We ran HSE06 hybrid DFT on Sn2ZrF8 in C2/m, No. 12 and found that its theoretical smallest direct gap is 5.080 eV and its direction-averaged hole mass m_h (harmonic mean) is 1.048 m_0.
We ran HISS on Ag3CuIn2 in Pm, No. 6 and found that its DOS within ~0.2 eV of E_F is 0.219 states/eV per atom.
We ran DFT (PBEsol) on CsGaSe2 in C2/c, No. 15 and found that its v_t (polycrystal) is 1.236 km/s and its Debye temperature (elastic) is 127.6 K.
When Ni4In5Sn3 in P-43m, No. 215 is calculated with DFT (PBEsol), the Debye temperature (elastic) is 281.2 K.
We ran MS-B86bl on Cu3Si in I4/mmm, No. 139 and found that its DOS within ~0.2 eV of E_F is 0.241 states/eV per atom and its average band velocity magnitude at E_F is 8.989 10⁵ m/s.
We ran HSE06 hybrid DFT on Ca3FeNb2O9 in P-3m1, No. 164 and found that its largest atomic spin magnetic moment is 3.723 Bohr magnetons.
We ran DFT-LDA on Hf4N in Pm-3m, No. 221 and found that its theoretical bandgap energy is 0.00 eV.
When ordered Ta2Ge0.5Si0.5 in I422, No. 97 is calculated with r2SCAN meta-GGA, the resistivity ρ at 300 K is 44.5 μΩ·cm.
When ordered Mg0.75Zn0.25Te in P-43m, No. 215 ((111) biaxial strain, ε = +4.5%) is calculated with DFT (PBEsol), the theoretical bandgap energy is 1.36 eV.
We ran PBEsol+DMFT on CoGa2 in P4/mmm and found that its largest screened d-shell local moment in the paramagnetic phase is 0.129 Bohr magnetons, its maximum instantaneous local moment of a d shell is 1.368 Bohr magnetons and its mass enhancement m*/m is 1.247.
When Zn3Se2Te in Imm2, No. 44 is calculated with OFR2, the theoretical smallest direct gap is 1.305 eV.
We ran PET-OMAD-S (machine-learned potential) on ScAl3Ir4 in Im-3m, No. 229 and found that its bulk modulus is 215 GPa.